As2PBr in P3m1; PBE+D3(BJ); volume: 21.3 Å³ per atom
Sc$_{2}$ZrAs$_{2}$Se$_{2}$ in Pmmm, No. 47, +2% equibiaxial strain in (001); LDA; volume: 21.9 Å³ per atom
Ga5AlN6 in P31m, +1% uniaxial strain along [11-20]; PET-OMat-S (machine-learned potential); volume: 11.6 Å³ per atom
Sn2RuTaO6 in Fm-3m; GGA-PBEsol; volume: 12.5 Å³ per atom
LaThW$_{2}$B$_{8}$ in Amm2, No. 38, +1.5% equibiaxial strain in (001); r2SCAN+D3(BJ)-ATM+SOC; volume: 11.6 Å³ per atom
CaIn in Pm$\bar{3}$m, No. 221; GGA-PBE; volume: 29.3 Å³ per atom
NbMoReWS$_{8}$ in Pmm2, No. 25, -2% equibiaxial strain in (010); r2SCAN+D3(BJ); volume: 17.3 Å³ per atom
zinc-blende AlP, +3% equibiaxial strain in (111); PET-OMat-S (machine-learned potential); volume: 21.8 Å³ per atom